Calculated properties

According to r2SCAN+rVV10, the band of the antisymmetric deformation of CH3 bonded to O (6 modes per cell) at the reacting site after the step Hf-O-H* + Ti(OMe)4 → Hf-O-Ti(OMe)3* + MeOH (earlier: HfCl4 binds at O-H and loses Cl as HCl, then H2O replaces the grafted group's Cl with OH, releasing HCl (three times)) on hydroxylated α-cristobalite SiO2(101) (single silanols, 4.9 OH/nm²) (in-plane cell area of 1.6 nm²) (remark: such values missed their lab check in r2SCAN+rVV10; the product may have lower forms) has a lowest harmonic frequency in the band of 1472 1/cm and a harmonic vibrational frequency of the band's highest mode of 1493 1/cm.